Computed values

compound; symmetry; system; functional; reciprocal of the direction-averaged inverse hole effective mass [m0]; E_strain [meV/atom]; mean in-plane stress σ∥ (positive = tensile) [GPa]
MgCdS2; P3m1; +1% biaxial strain in the (10-10) plane; LDA; 0.489; 1.188; 0.829